Simulation summary

amorphous form of InGaZnO4, Zn atom (bonded to 5 O at 1.92 to 2.34 Å), defect-free, quenched sample 1; HSE06 on r²SCAN geometries (remark: such values missed their lab check; a learned potential made the glass); zinc-67 quadrupolar coupling C_Q: 18.8 MHz